Computed values

Task: estimate the rev-vdW-DF2 result for a single Ga adatom on monolayer MoTe2 (remark: the same calculation in r2SCAN+rVV10 missed its lab check on metal adatoms).
Answer: E_ad, free-atom reference (negative for exothermic adsorption) -1.258 eV

Task: estimate the PBEsol result for Hf/Rh(110) (single adatom) (remark: the same calculation in r2SCAN+rVV10 missed its lab check on metal adatoms; the adatom is metastable, as it's lower once it enters or rearranges the surface).
Answer: E_ad, free-atom reference (negative for exothermic adsorption) -8.849 eV

Task: estimate the rev-vdW-DF2 result for P/1T-PtSe2 monolayer (single adatom) (remark: not checked against measurements; the adatom is metastable, as it's lower once it enters or rearranges the surface).
Answer: E_ad, free-atom reference (negative for exothermic adsorption) -2.057 eV

Task: estimate the RPBE result for a single Co adatom on Cu(111) with Sb in a quarter of its top layer (remark: the same calculation in r2SCAN+rVV10 missed its lab check on metal adatoms; the added element's arrangement is assumed).
Answer: E_ad, free-atom reference (negative for exothermic adsorption) -2.188 eV

Q: What does r2SCAN+rVV10 give for one adsorbed S atom on the bare (100) surface of TaC (remark: not checked against measurements)?
A: The E_ad, free-atom reference (negative for exothermic adsorption) is -4.292 eV.

Q: What does PBEsol give for an individual Al ad-atom on Al(111) whose topmost layer has one in four atoms replaced by Mg (remark: the same calculation in r2SCAN+rVV10 missed its lab check on metal adatoms; the added element's arrangement is assumed)?
A: The E_ad, free-atom reference (negative for exothermic adsorption) is -3.183 eV.

Q: What does r2SCAN+rVV10 give for W/Os(0001) (single adatom) (remark: this method missed its lab check on metal adatoms)?
A: The E_ad, free-atom reference (negative for exothermic adsorption) is -7.016 eV.

Task: estimate the RPBE result for S/Pt(100) (single adatom) (remark: not checked against measurements).
Answer: E_ad, free-atom reference (negative for exothermic adsorption) -5.115 eV

Task: estimate the RPBE result for Nb/Ag(111) (single adatom) (remark: the same calculation in r2SCAN+rVV10 missed its lab check on metal adatoms).
Answer: E_ad, free-atom reference (negative for exothermic adsorption) -2.148 eV

Q: What does PBEsol give for B/Au(111) (single adatom) (remark: not checked against measurements)?
A: The E_ad, free-atom reference (negative for exothermic adsorption) is -5.128 eV.

Task: estimate the RPBE result for Si/Ir(100) (single adatom) (remark: not checked against measurements).
Answer: E_ad, free-atom reference (negative for exothermic adsorption) -6.367 eV

Task: estimate the PBEsol result for an isolated Bi adatom on Cl-terminated Si(100)-(2×1) (one Cl per dimer atom) (remark: the same calculation in r2SCAN+rVV10 missed its lab check on metal adatoms; the adatom is metastable, as it's lower once it enters or rearranges the surface).
Answer: E_ad, free-atom reference (negative for exothermic adsorption) -0.099 eV

Q: What does PBEsol give for a single Mn adatom on graphene under 1.5% of biaxial tension (remark: the same calculation in r2SCAN+rVV10 missed its lab check on metal adatoms; a closer site of lower spin may have been missed)?
A: The E_ad, free-atom reference (negative for exothermic adsorption) is -0.590 eV.

Task: estimate the r2SCAN+rVV10 result for a single Au adatom on bare rutile TiO2(110) (remark: this method missed its lab check on metal adatoms; depends on the slab's thickness).
Answer: E_ad, free-atom reference (negative for exothermic adsorption) -1.037 eV

Q: What does RPBE give for Ge/Ru(10-10) (single adatom) (remark: not checked against measurements; the program warned about an electronic state; the slab's magnetism may be an artefact)?
A: The E_ad, free-atom reference (negative for exothermic adsorption) is -4.953 eV.

Task: estimate the HSE06+D3(BJ)//r2SCAN+rVV10 result for F/1T-ZrS2 monolayer (single adatom) (remark: not checked against measurements; the program warned about an electronic state; may depend on the cell and k-mesh).
Answer: E_ad, free-atom reference (negative for exothermic adsorption) -2.019 eV

Task: estimate the r2SCAN+rVV10 result for Zr/W(100) (single adatom) (remark: this method missed its lab check on metal adatoms; the program warned about an electronic state; the slab's magnetism may be an artefact).
Answer: E_ad, free-atom reference (negative for exothermic adsorption) -6.783 eV

Q: What does HSE06+D3(BJ)//r2SCAN+rVV10 give for a single Zn adatom on clean Ge(100)-p(2×2) with buckled dimers (remark: the same calculation in r2SCAN+rVV10 missed its lab check on metal adatoms)?
A: The E_ad, free-atom reference (negative for exothermic adsorption) is -1.086 eV.

Task: estimate the r2SCAN+rVV10 result for a single Co adatom on monolayer WSe2 under 1.5% of biaxial tension (remark: this method missed its lab check on metal adatoms; the adatom is metastable, as it's lower once it enters or rearranges the surface).
Answer: E_ad, free-atom reference (negative for exothermic adsorption) -1.792 eV

Task: estimate the r2SCAN+rVV10 result for C/Ni(100) (single adatom) (remark: not checked against measurements).
Answer: E_ad, free-atom reference (negative for exothermic adsorption) -8.022 eV

Q: What does HSE06+D3(BJ)//r2SCAN+rVV10 give for a single Pd adatom on monolayer MoSe2 (remark: the same calculation in r2SCAN+rVV10 missed its lab check on metal adatoms)?
A: The E_ad, free-atom reference (negative for exothermic adsorption) is -2.215 eV.

Q: What does HSE06+D3(BJ)//r2SCAN+rVV10 give for an isolated Zr atom on a single WS2 layer (remark: the same calculation in r2SCAN+rVV10 missed its lab check on metal adatoms; the adatom is metastable, as it's lower once it enters or rearranges the surface)?
A: The E_ad, free-atom reference (negative for exothermic adsorption) is -2.488 eV.

Task: estimate the HSE06+D3(BJ)//r2SCAN+rVV10 result for a single P adatom on bare InAs(110) (remark: not checked against measurements; the adatom is metastable, as it's lower once it enters or rearranges the surface).
Answer: E_ad, free-atom reference (negative for exothermic adsorption) -2.258 eV

Task: estimate the RPBE result for Mg/Nb(110) (single adatom) (remark: the same calculation in r2SCAN+rVV10 missed its lab check on metal adatoms).
Answer: E_ad, free-atom reference (negative for exothermic adsorption) -1.453 eV